Computed values

At the r2SCAN+rVV10 with HSE06 band edges level, copper germanium telluride (010) [Imm2]/zinc telluride (110) [F-43m] (remark: this method failed a lab check: a barrier's change between two metals on one substrate) shows an n-SBH of 1.72 eV and a p-SBH of 0.317 eV.

At the r²SCAN level, amorphous SiO2/HfO2 with an oxide layer of 50% Bi and 50% Ce (remark: a learned potential made the glass) shows a V_th shift of -0.582 V, an increase in stack thickness of 3.08 angstrom and an energy per cation relative to the crystalline oxide of 0.076 eV.

At the r²SCAN level, Ca4Sn3Ge (space group Pmm2) shows a mean atomic volume of 28.9 Å^3/atom.

At the r2SCAN with HSE06 band edges level, Lu on Ge(001) shows an n-SBH of 0.0322 eV and a p-SBH of 0.620 eV.